Simulation summary

Formula	Case	Theory	Remark	Atom-to-atom standard deviation σ of the Al 2p chemical shift (initial state) [eV]
Al2O3 film on the Al0.25Ga0.75N(0001) substrate	mean line of the regular Al atoms inside the amorphous Al2O3 in a stack	PBEsol on HSE06 geometries	one small model of the interface; the glass has partly ordered; the frozen core made Al's shifts 12% off in test molecules	0.39
amorphous Al2O3 on amorphous InGaZn4O7	mean line of the regular Al atoms inside the amorphous Al2O3 in a stack	PBEsol on HSE06 geometries	one small model of the interface; the frozen core made Al's shifts 12% off in test molecules	0.28